Computed values

Within a collision-limit estimate on CCSD(T)//PBE0-D3(BJ), the gas-phase reaction InCl2(NiPr2) → InCl2 + NiPr2 (remark: not checked against measurements) is found to have an upper-limit estimate of log10(k_∞ / s⁻¹) at T = 200 °C of -7.1, an upper-limit estimate of log10(k_∞ / s⁻¹) at T = 300 °C of -2.4 and an upper-limit estimate of log10(k_∞ / s⁻¹) at T = 400 °C of 0.9.
Within r²SCAN, MnP-type NiSi(010) with one adsorbed H atom per cell (114 Å² surface cell) (remark: not checked against measurements) is found to have a share of surface-reflected electrons that conserve k∥ of 0.73 and a R_inter (fraction of electrons reflected into another band) of 0.36.
A Cl atom (in ClH2Si; bonded to Si; accepting 3 H bonds from N) of the adsorbed product of the step N-H* + SiH2Cl2 → N-SiH2Cl* + HCl on AlN(10-10) with one NH2 adsorbed at each top-layer Al site and one H at each top-layer N site (adsorption density 1.08 nm⁻²) was studied in r²SCAN+rVV10 (remark: the product may have lower forms), where its Cl–Si bond length equals 2.42 Å, its shortest HB length r_HB (H to acceptor, accepted from N–H) equals 2.54 Å and its vertical distance above the highest heavy atom of the adsorbate-free surface equals 1.7 Å.
the reaction 4/9 CoAl(s) + AlH(CH3)2(g) → 2/9 Co2Al5(s) + 1/12 Al4C3(s) + 7/4 CH4(g) was studied in r²SCAN+rVV10//rev-vdW-DF2 (remark: this method missed its lab check, putting depositions too far uphill), where its ΔE_elec of reaction equals -1.96 eV, its Δ_rG at 200 °C, p_i = 1 bar for every gas equals -1.96 eV, its Δ_rG at 300 °C, p_i = 1 bar for every gas equals -1.98 eV and its Δ_rG at 400 °C, p_i = 1 bar for every gas equals -2.00 eV.
The H(i)–H(i) pair in HZO (HfZrO4) in Pc (polar orthorhombic phase, Hf and Zr in alternate (001) planes, charge -1, spin 1/2, about C1 symmetry, nucleus: Zr with 7 O at 2.06 to 2.33 Å and 1 H at 2.22 Å, 3.71 Å from the atom with the most spin) was studied in PBEsol on HSE06 geometries (remark: this charge is never the stable one), where its Voronoi spin population of the atom equals 0.144 electrons.
Within a collision-limit estimate on ωB97M-V//PBE0-D3(BJ), the gas-phase reaction MnCp(CO)2(thf) → MnCp(CO)2 + THF (thf: tetrahydrofuran) (remark: not checked against measurements; unsure, as CCSD(T) disagrees; a ground state's spin is unsure) is found to have an upper-limit estimate of log10(k_∞ / s⁻¹) at T = 200 °C of 11.5 and an upper-limit estimate of log10(k_∞ / s⁻¹) at T = 300 °C of 13.0.
Within r²SCAN+rVV10//rev-vdW-DF2, atomic H adsorbed on Ru(0001) precovered with 1.9 dmpd per nm² (1.59 nm² cell, dmpd: 2,4-dimethylpentadienyl) (remark: the same calculation in rev-vdW-DF2 missed its lab check on clean surfaces; the clean surface's cell may differ in width) is found to have a change in E_ads with respect to the pristine surface (positive = less strongly bound) of 0.17 eV.
La-doped wurtzite Al0.75Sc0.25N with La on 16.7% of cation sites ((0001) film, -3% epitaxial strain, one Al28Sc12La8N48 SQS supercell) was studied in PBEsol (remark: the same calculation in r2SCAN+rVV10 missed its lab check), where its k_t² equals 4.2 %.